According to ωB97M-V//ωB97X-D3(BJ), gaseous SbH3 (name: antimony trihydride) has an energy of the optimised cation relative to the vertically ionised molecule of -0.57 eV. At the PBEsol level, Ga-substituted wurtzite Al0.67Sc0.33N (16.7% cation-site substitution) (film orientation (0001), -3% biaxial strain, Al24Sc16Ga8N48 simulation cell, one quasi-random structure) (remark: not checked against measurements) shows a longitudinal acoustic velocity along c (open circuit) of 8.68 km/s.